Compound	Symmetry	Case	Functional	Remark	Result
Cu2(OH)3Cl	Pnma	-	DFT (r2SCAN)	-	rms displacement at 298 K (H, a) 0.160 Å; rms displacement at 298 K (H, b) 0.147 Å; rms displacement at 298 K (H, c) 0.172 Å; rms displacement at 298 K (Cl, a) 0.110 Å; rms displacement at 298 K (Cl, b) 0.127 Å; rms displacement at 298 K (Cl, c) 0.126 Å
Mg2HgCdS4	I-42m	-	DFT (r2SCAN)	signs depend on the cell's orientation	electrons' part of the Pockels coefficient (r41) 1.90 pm/V; electrons' part of the Pockels coefficient (r63) 1.85 pm/V
YBiO4	C2/c	-	r2SCAN + SOC	The undoped crystal's own electrons and holes change the coefficient by 10 μV/K or more up to 10¹⁸ per cm³ at 900 K, and the second set's often at heavier doping and lower temperature too. Those values hang on the gap, and on giving electrons and holes the same relaxation time. r2SCAN usually makes a gap too narrow. HSE06 gives these bands a gap of 2.27 eV	undoped carriers of each sign (900 K) 6.7e+16 per cm³
rhombohedral LaOF	R-3m	holes	r2SCAN + SOC	-	Seebeck coefficient at 900 K (doping 1e+18 per cm³) 790 μV/K; Seebeck coefficient at 900 K (doping 1e+19 per cm³) 592 μV/K; Seebeck coefficient at 900 K (doping 1e+20 per cm³) 393 μV/K; Seebeck coefficient at 900 K (doping 1e+21 per cm³) 194 μV/K